- lanthanum orthoniobate (LaNbO4) [I41/a]: r²SCAN electronic part of the relative permittivity (ε_el) 4.33, min. optical phonon freq. (Γ point) 88 cm⁻¹, highest optical phonon frequency for q → 0 including the nonanalytic term 822 cm⁻¹
- NaTlBa2Te4 [I-42m]: r²SCAN electronic part of the relative permittivity (ε_el) 8.38
- HgHfF6 [R-3]: r²SCAN electronic part of the relative permittivity (ε_el) 2.41, min. optical phonon freq. (Γ point) 77 cm⁻¹, highest optical phonon frequency for q → 0 including the nonanalytic term 618 cm⁻¹
- LiRaBr3 [Pm-3m]: r²SCAN electronic part of the relative permittivity (ε_el) 3.58
- La17Sc15O48 [P-1]: r²SCAN electronic part of the relative permittivity (ε_el) 4.62, min. optical phonon freq. (Γ point) 47 cm⁻¹, highest optical phonon frequency for q → 0 including the nonanalytic term 666 cm⁻¹, average polar-mode frequency ⟨ω⟩ 132 cm⁻¹
- LiAl(CN2)2 [C2/m]: r²SCAN electronic part of the relative permittivity (ε_el) 3.43, min. optical phonon freq. (Γ point) 192 cm⁻¹, highest optical phonon frequency for q → 0 including the nonanalytic term 2311 cm⁻¹
- Sb2Se2ICl [Pmn21]: r²SCAN electronic part of the relative permittivity (ε_el) 8.45
- InTiTaN4 [Ima2]: r²SCAN electronic part of the relative permittivity (ε_el) 9.66, min. optical phonon freq. (Γ point) 24 cm⁻¹, highest optical phonon frequency for q → 0 including the nonanalytic term 812 cm⁻¹, average polar-mode frequency ⟨ω⟩ 25 cm⁻¹
- NaAuF4 [P4/mcc]: r²SCAN electronic part of the relative permittivity (ε_el) 2.54, wavenumber of the softest optical phonon 32 cm⁻¹, highest optical phonon frequency for q → 0 including the nonanalytic term 647 cm⁻¹, frequency ω for in-phase motion of sodium and its periodic copies 162 cm⁻¹
- Li2HgSeI2 [Cmc21]: r²SCAN electronic part of the relative permittivity (ε_el) 4.13
- Sc(SCN)S [P21/m]: r²SCAN electronic part of the relative permittivity (ε_el) 4.45
- Pb2ZnF6 [I4/mmm]: r²SCAN electronic part of the relative permittivity (ε_el) 3.30, min. optical phonon freq. (Γ point) -60 cm⁻¹, highest optical phonon frequency for q → 0 including the nonanalytic term 518 cm⁻¹
- silver bismuth disulfide (AgBiS2) [R-3m]: r²SCAN electronic part of the relative permittivity (ε_el) 14.64, min. optical phonon freq. (Γ point) 61 cm⁻¹, highest optical phonon frequency for q → 0 including the nonanalytic term 253 cm⁻¹
- Rb2SiAs2 [Ibam]: r²SCAN electronic part of the relative permittivity (ε_el) 5.48
- Sr2RhTaO6 [P21/c]: r²SCAN electronic part of the relative permittivity (ε_el) 5.69, wavenumber of the softest optical phonon 73 cm⁻¹, highest optical phonon frequency for q → 0 including the nonanalytic term 840 cm⁻¹, largest principal refractive index 2.39, max. principal BEC of Ta 8.17 e
- TeSeO4 [P21]: HSE06+D3 electronic part of the relative permittivity (ε_el) 4.45, min. optical phonon freq. (Γ point) 37 cm⁻¹, highest optical phonon frequency for q → 0 including the nonanalytic term 973 cm⁻¹, smallest principal static dielectric constant 19.66
- sodium metaaluminate (NaAlO2) [I-42d]: r²SCAN electronic part of the relative permittivity (ε_el) 2.52, wavenumber of the softest optical phonon 142 cm⁻¹, highest optical phonon frequency for q → 0 including the nonanalytic term 917 cm⁻¹, Pekar factor 1/ε_∞ − 1/ε_0 0.245
- CaHg2B6O12 [P-1]: HSE06 electronic part of the relative permittivity (ε_el) 2.73, min. optical phonon freq. (Γ point) 44 cm⁻¹, highest optical phonon frequency for q → 0 including the nonanalytic term 1607 cm⁻¹
- 2H-LiTaSe2 [P63/mmc]: r²SCAN electronic part of the relative permittivity (ε_el) 11.96, min. optical phonon freq. (Γ point) 39 cm⁻¹, highest optical phonon frequency for q → 0 including the nonanalytic term 399 cm⁻¹
- La3O2NSe [R3m]: r²SCAN electronic part of the relative permittivity (ε_el) 6.01, min. optical phonon freq. (Γ point) 71 cm⁻¹, highest optical phonon frequency for q → 0 including the nonanalytic term 501 cm⁻¹
- KLi2Br3 [Cmc21]: r²SCAN electronic part of the relative permittivity (ε_el) 2.46, min. optical phonon freq. (Γ point) 30 cm⁻¹, highest optical phonon frequency for q → 0 including the nonanalytic term 365 cm⁻¹, average polar-mode frequency ⟨ω⟩ 107 cm⁻¹
- brannerite-type magnesium metavanadate: r²SCAN electronic part of the relative permittivity (ε_el) 4.93
- K3Nb3O6(BO3)2 [P31m]: r²SCAN electronic part of the relative permittivity (ε_el) 4.08, min. optical phonon freq. (Γ point) 82 cm⁻¹, highest optical phonon frequency for q → 0 including the nonanalytic term 1412 cm⁻¹
- BeAl2Te4 [I-4]: r²SCAN electronic part of the relative permittivity (ε_el) 7.22